When WPt5 (space group P-62m) (+3% uniaxial strain along [1-100], other dimensions held) is calculated with DFT (r2SCAN), the mean distance to the nearest neighbour is 2.764 Å, the shortest distance from W to its first shell of neighbours is 2.782 Å and the longest distance from W to its first shell of neighbours is 2.872 Å.

When WGe (space group P2<sub>1</sub>3, #198) (-4.5% [111] uniaxial strain, lateral dimensions fixed) is calculated with DFT (PBEsol), the mean distance to the nearest neighbour is 2.462 Å, the shortest distance from Ge to its first shell of neighbours is 2.417 Å and the longest distance from Ge to its first shell of neighbours is 3.086 Å.

When rhombohedral WS<sub>2</sub> (+3.6% shear deformation between [11-20] and [1-100]) is calculated with HSE06+D3, the mean distance to the nearest neighbour is 2.377 Å, the shortest distance from S to its first shell of neighbours is 2.377 Å and the longest distance from S to its first shell of neighbours is 2.405 Å.

We ran hybrid DFT (HSE06) on ordered CsCuClI<sub>0.5</sub>Br<sub>0.5</sub> (space group Amm2, #38) (+4.5% [001] uniaxial strain, lateral dimensions fixed) and found that its mean distance to the nearest neighbour is 2.738 Å, its shortest distance from Cs to its first shell of neighbours is 3.509 Å and its longest distance from Cs to its first shell of neighbours is 3.535 Å.

We ran hybrid DFT (HSE06) on SrPb<sub>2</sub>S<sub>3</sub> (space group Immm, #71) (at the lattice parameters of Ba<sub>2</sub>SrS<sub>3</sub>) and found that its mean distance to the nearest neighbour is 3.137 Å and its mean distance from the Pb site to its 6 nearest neighbours is 3.144 Å.

When InAu<sub>2</sub>Cu (space group P4/mmm, #123) (at the lattice parameters of PdAu<sub>2</sub>In) is calculated with DFT (r2SCAN), the mean distance to the nearest neighbour is 2.908 Å and the mean distance from the Cu site to its 12 nearest neighbours is 2.914 Å.

When ordered Cd<sub>0.75</sub>Zn<sub>0.25</sub>O (space group Cmmm, #65) is calculated with DFT (r2SCAN) (remark: doubtful), the mean distance to the nearest neighbour is 2.228 Å.

We ran DFT (r2SCAN) on VZr<sub>2</sub>HfN<sub>4</sub> (space group I4/mmm, #139) (at the lattice parameters of HfZr<sub>2</sub>NbN<sub>4</sub>) and found that its mean distance to the nearest neighbour is 2.262 Å and its mean distance from the V site to its 6 nearest neighbours is 2.267 Å.

When NaSe (space group P-1, #2) (at the lattice parameters of NaS) is calculated with hybrid DFT (HSE06), the mean distance to the nearest neighbour is 2.587 Å and the mean distance from the Se site to its first shell of neighbours is 2.400 Å.

When RhP (space group Pnma, #62) (at the lattice parameters of CoP) is calculated with DFT (r2SCAN), the mean distance to the nearest neighbour is 2.252 Å and the mean distance from the Rh site to its 10 nearest neighbours is 2.426 Å.

When In3Al2AsSb4 (space group R3m) (+2% biaxial strain in the (10-10) plane, other dimensions held) is calculated with DFT (PBEsol), the mean distance to the nearest neighbour is 2.704 Å, the shortest distance from Al to its first shell of neighbours is 2.489 Å and the longest distance from Al to its first shell of neighbours is 2.743 Å.

When Ba2OBrI (space group C2/m) (on the lattice of Sr2OBrI) is calculated with DFT (r2SCAN), the mean distance to the nearest neighbour is 2.744 Å and the mean distance from the Ba site to its first shell of neighbours is 2.488 Å.

When AlB<sub>2</sub>PAs<sub>2</sub> (space group Imm2, #44) (+2% [010] uniaxial strain, lateral dimensions fixed) is calculated with DFT (PBEsol), the mean distance to the nearest neighbour is 2.088 Å, the shortest distance from Al to its first shell of neighbours is 2.318 Å and the longest distance from Al to its first shell of neighbours is 2.463 Å.

We ran DFT (r2SCAN) on ordered Mg<sub>0.5</sub>Zn<sub>0.5</sub>SnAs<sub>2</sub> (space group I-4, #82) (at the lattice parameters of MgCdSn<sub>2</sub>As<sub>4</sub>) and found that its mean distance to the nearest neighbour is 2.585 Å and its mean distance from the Zn site to its 4 nearest neighbours is 2.539 Å.

When W2S3Se (space group Imm2) (on the lattice of Sn2S3Se) is calculated with DFT (r2SCAN), the mean distance to the nearest neighbour is 2.483 Å and the mean distance from the W site to its 6 nearest neighbours is 2.566 Å.

We ran DFT (r2SCAN) on WBi<sub>6</sub>O<sub>12</sub> (space group R-3, #148) (+1.5% shear deformation between [1-100] and [11-20]) and found that its mean distance to the nearest neighbour is 2.072 Å, its shortest distance from Bi to its first shell of neighbours is 2.154 Å and its longest distance from Bi to its first shell of neighbours is 2.965 Å.

We ran r2SCAN+D3(BJ) on SiC (space group Cmmm, #65) (+1.6% biaxial strain in (001), no Poisson relaxation) and found that its mean distance to the nearest neighbour is 1.629 Å, its shortest distance from C to its first shell of neighbours is 1.375 Å and its longest distance from C to its first shell of neighbours is 1.375 Å.

When AlCaBa<sub>2</sub> (space group P4/mmm, #123) (at the lattice parameters of Sr<sub>2</sub>CaAl) is calculated with DFT (r2SCAN), the mean distance to the nearest neighbour is 3.580 Å and the mean distance from the Ba site to its 13 nearest neighbours is 3.867 Å.

We ran rVV10 on Mg<sub>2</sub>GeZnO<sub>4</sub> (space group Pmm2, #25) (at the lattice parameters of Mg<sub>2</sub>SnZnO<sub>4</sub>) and found that its mean distance to the nearest neighbour is 2.073 Å and its mean distance from the Ge site to its 4 nearest neighbours is 2.189 Å.

When BaCaS2 (space group R-3m) (on the lattice of SrCaS2) is calculated with DFT (r2SCAN), the mean distance to the nearest neighbour is 2.886 Å and the mean distance from the Ba site to its 6 nearest neighbours is 3.057 Å.

We ran DFT (r2SCAN) on Al<sub>2</sub>SrO<sub>4</sub> (space group Pnma, #62) (at the lattice parameters of CaAl<sub>2</sub>O<sub>4</sub>) and found that its mean distance to the nearest neighbour is 1.960 Å and its mean distance from the Sr site to its 8 nearest neighbours is 2.430 Å.

When Hf<sub>3</sub>N<sub>4</sub> (space group C2/m, #12) (-2.25% biaxial strain in (001), no Poisson relaxation) is calculated with DFT (r2SCAN), the mean distance to the nearest neighbour is 2.122 Å, the shortest distance from N to its first shell of neighbours is 2.083 Å and the longest distance from N to its first shell of neighbours is 2.331 Å.

We ran DFT (r2SCAN) on Y2Ag3 (space group I4/mmm) (on the lattice of Sc2Ag3) and found that its mean distance to the nearest neighbour is 2.894 Å and its mean distance from the Y site to its 14 nearest neighbours is 3.136 Å.

When Sr2CN2I2 (space group C2/m) (on the lattice of Ba2CN2I2) is calculated with DFT (r2SCAN), the mean distance to the nearest neighbour is 2.303 Å and the mean distance from the Sr site to its 3 nearest neighbours is 2.769 Å.